crystal; symmetry; system; method; conduction band minimum below the vacuum level [eV]
PbI2; -; sheet; HSE06 hybrid DFT; 3.72
rhombohedral CrCl3; R-3; isolated sheet, thickness 1 layer; r2SCAN+rVV10; 4.89
Sr2TiO3F2; P4/nmm; (100) surface, 3.8 Å film; r2SCAN meta-GGA; 2.02
CdZnS2; Pmc21; (010) surface, 6.9 Å film; HSE06 hybrid DFT; 3.50